We ran AM05 on vacancy-ordered double perovskite cesium tin(IV) chloride and found that its computed band gap is 2.5 eV. In experiments on it, the band gap is 3.9 eV (vacancy-ordered double perovskite). We ran SCAN on orthorhombic ordered Hg0.5Cd0.5S0.75Se0.25 (Pmm2, No. 25) and found that its electron band mass is 0.04 m₀. When SnHfMoS6 (P3m1) is calculated with rMS-RPBEl, the N(E) within ~0.2 eV of EF is 0.190 states/eV per atom. When cubic ZnIrCrTi (F-43m, No. 216) (spins parallel) is calculated with OFR2, the total magnetic moment per atom is 0.7 μB/atom. We ran r2SCAN on tetragonal ZnPd2Pt5 (I4/mmm, No. 139) (+2.4% biaxial strain in the (100) plane, other dimensions held) and found that its average nearest-neighbor distance is 2.771 Å, its min. Pt–1NN distance is 2.761 Å and its maximum first-shell Pt–neighbour separation r_max is 2.917 Å. We ran PBEsol on tetragonal Fe2WCSn (P4/mmm, No. 123) (-2% biaxial strain in the (001) plane) and found that its N(E) within ~0.2 eV of EF is 0.722 states/eV per atom, its spin polarization near the Fermi level is -25.29 %, its highest spin magnetic moment among all atomic sites is 1.645 Bohr magnetons, its M_orb for the most magnetic atomic species is 0.063 Bohr magnetons, its strain energy per atom is 16.63 meV/atom and its mean biaxial stress (tension positive) is -10.78 GPa. When trigonal Bi2CaO6 (P-31m, No. 162) (-0.5% biaxial strain in the (10-10) plane) is calculated with PBEsol (remark: doubtful), the hole effective mass mh* harmonically averaged over directions is 3.490 m₀. When monoclinic Ag4Pd2Ti (C2/m, No. 12) is calculated with PET-MAD-S 1.6 (machine-learned potential), the volume is 16 Å³/atom. We ran TPSS on monoclinic ordered CdAlSi0.5Ge0.5O4F (C2, No. 5) (remark: doubtful: it includes the strain energy of another functional's geometry) and found that its E_form is -2.4 eV per atom. When MnP-type molybdenum monoarsenide (Pnma, No. 62) (+6.75% shear strain between [001] and [010]) is calculated with WC, the N(E) within ~0.2 eV of EF is 0.598 states/eV per atom. When PbSi6CGe6 (Cm) (+0.5% biaxial strain in the (001) plane) is calculated with PET-OMAD-S (machine-learned potential), the strain energy per atom is 0.467 meV/atom and the mean biaxial stress (tension positive) is 0.741 GPa. We ran rVV10 on monoclinic PtZrS4 (P2/m, No. 10) (+1% uniaxial strain along [001]) and found that its electron band mass is 0.43 m₀.